Computed values

formula	space group	measured	theory	result
orthorhombic ruthenium tetraphosphide	C222₁, orthorhombic	RuP4 (r, CdP4 type, P21/c): band gap 0.38 eV (powder, 300 to 500 K, thermal gap, twice the resistivity activation energy, resistivity vs temperature)	PBE	theoretical direct gap Eg^dir 1.24 eV
elpasolite Rb₂NaAlF₆	-	-	r2SCAN	density 3.93 g/cm³; cohesive energy 4.60 eV atom⁻¹